{"compound": "NbSi2", "space_group": "P6222", "system": "Nb on Si's site paired with one Si vacancy", "method": "PBEsol + transition-state theory with r2SCAN vibrations", "remark": "the same calculation in r2SCAN missed its lab check on diffusion in compounds", "lg D of the migrating defect in the [001] direction (c axis), D in cm² s⁻¹, 300 °C": -16.9}
{"compound": "the Si vacancy on Si-terminated MnP-type IrSi(011)", "system": "ideal cut, lowest-energy termination", "method": "RPBE + transition-state theory with r2SCAN vibrations", "remark": "the same calculation in r2SCAN missed its lab check on pure metals' adatoms; the perfect crystal would probably distort at 0 K; a lower path may exist; the crystal distorts easily, so it may depend on the cell", "log10 D_defect (cm²/s) at 300 °C, ∥ [100]": -21.6}
{"compound": "Ni5Al3", "space_group": "Cmmm", "system": "interstitial Al, with the a axis shorter than b", "method": "r2SCAN + transition-state theory with r2SCAN vibrations", "remark": "this method missed its lab check on diffusion in compounds; its lowest form is Al on Ni's site plus Ni interstitial; a lower path may exist", "lg D of the migrating defect in the [001] direction (c axis), D in cm² s⁻¹, 300 °C": -14.9}
{"compound": "W5Si3", "space_group": "I4/mcm, tetragonal", "system": "Si-site vacancy", "method": "PBEsol + transition-state theory with r2SCAN vibrations", "remark": "the same calculation in r2SCAN missed its lab check on diffusion in compounds; a lower path may exist", "lg D of the defect itself, ⊥ c, 300 °C, D in cm² s⁻¹": -49.6}
{"compound": "Pd2Al3", "space_group": "P-3m1, trigonal", "system": "Pd-site vacancy", "method": "PBEsol + transition-state theory with r2SCAN vibrations", "remark": "the same calculation in r2SCAN missed its lab check on diffusion in compounds", "lg D of the defect itself, ⊥ c, 300 °C, D in cm² s⁻¹": -19.3}
{"compound": "the Ni vacancy on Ni/Si-terminated δ-Ni2Si(001)", "system": "ideal cut, lowest-energy termination", "method": "PBEsol + transition-state theory with r2SCAN vibrations", "remark": "the same calculation in r2SCAN missed its lab check on pure metals' adatoms; a lower form of the defect may exist; this ideal face wouldn't be stable in equilibrium", "log10 D_defect (cm²/s) at 300 °C, ∥ [010]": -9.8, "log10(δD_s / cm³ s⁻¹) at 100 °C along [010], stoichiometric crystal": -28.5, "log10(δD_s / cm³ s⁻¹) at 300 °C along [010], stoichiometric crystal": -22.3, "log10(δD_s / cm³ s⁻¹) at 400 °C along [010], stoichiometric crystal": -20.6}
{"compound": "Ni2Al3", "space_group": "P-3m1", "system": "Ni on Al's site paired with one Al vacancy", "method": "RPBE + transition-state theory with r2SCAN vibrations", "remark": "the same calculation in r2SCAN missed its lab check on diffusion in compounds; its lowest form is Ni vacancy plus 2 × Ni on Al's site; a lower path may exist", "lg D of the defect itself, ⊥ c, 300 °C, D in cm² s⁻¹": -13.8}
{"compound": "Al4Ca", "space_group": "I4/mmm, tetragonal", "system": "Al self-interstitial", "method": "r2SCAN + transition-state theory with r2SCAN vibrations", "remark": "this method missed its lab check on diffusion in compounds", "lg D of the defect itself, ⊥ c, 300 °C, D in cm² s⁻¹": -5.2}
{"compound": "Si adatom on Ni/Si-terminated fluorite NiSi2(331)", "system": "ideal cut, lowest-energy termination", "method": "RPBE + transition-state theory with r2SCAN vibrations", "remark": "the same calculation in r2SCAN missed its lab check on pure metals' adatoms; this ideal face wouldn't be stable in equilibrium", "log10 of the defect diffusion coefficient in cm²/s at 300 °C perpendicular to [-110]": -7.9}
{"compound": "aluminum vacancy on a D022-structured Al3Nb surface with (110) orientation and an outermost Al layer", "system": "ideal cut, lowest-energy termination", "method": "PBEsol + transition-state theory with r2SCAN vibrations", "remark": "the same calculation in r2SCAN missed its lab check on pure metals' adatoms", "log10 D_defect (cm²/s) at 300 °C, ∥ [-110]": -8.4, "log10(δD_s / cm³ s⁻¹) at 100 °C along [-110], stoichiometric crystal": -37.0, "log10(δD_s / cm³ s⁻¹) at 300 °C along [-110], stoichiometric crystal": -27.4, "log10(δD_s / cm³ s⁻¹) at 400 °C along [-110], stoichiometric crystal": -24.7}
{"compound": "Mo3Si", "space_group": "Pm-3n, cubic", "system": "Si–vacancy pair on the Mo sublattice", "method": "RPBE + transition-state theory with r2SCAN vibrations", "remark": "the same calculation in r2SCAN missed its lab check on diffusion in compounds", "log10 Dd (Dd in cm²/s, diffusivity of the defect itself, T = 300 °C)": -16.1}
{"compound": "monovacancy on the (310) surface of bcc tungsten", "system": "ideal cut", "method": "RPBE + transition-state theory with r2SCAN vibrations", "remark": "the same calculation in r2SCAN missed its lab check on pure metals' adatoms", "log10 of the defect diffusion coefficient in cm²/s at 300 °C perpendicular to [001]": -23.0, "log10 of the surface mass-transport diffusion coefficient δD across [001] in cm³/s at 100 °C": -46.3, "log10 of the surface mass-transport diffusion coefficient δD across [001] in cm³/s at 300 °C": -33.2, "log10 of the surface mass-transport diffusion coefficient δD across [001] in cm³/s at 400 °C": -29.5}